{"compound": "aluminium nitride", "system": "Sr incorporated on the Al sublattice (SrAl), charge +2, spin 3/2, about Cs symmetry, nucleus: Al with 4 N at 1.85 to 1.92 Å, 1.92 Å from the atom with the most spin, mean of 2 alike", "method": "DD-PBE0 on HSE06 geometries", "remark": "the ground state is unsure; the isotropic part lacks core polarization", "isotropic ²⁷Al hyperfine coupling a [MHz]": -8.64, "axial ²⁷Al hyperfine coupling b (A∥ = a + 2b) [MHz]": 0.22}